Computed values

* amorphous InGaZnO4 (cooled at 270 K/ps), O atom (bonded to 2 In and 1 Ga; to 2 In, 1 Ga and 1 Zn without the defect; 3.51 Å from the defect) at interstitial H (charge +1; as a hydroxyl; nearest metals Ga at 2.6 Å, Zn at 2.7 Å, In at 2.7 Å, In at 3.0 Å and In at 3.0 Å): LAK on r²SCAN geometries (remark: such values missed their lab check; a learned potential made the glass; includes a lasting rearrangement of the glass) ¹⁷O quadrupole coupling constant (C_Q) 3.91 MHz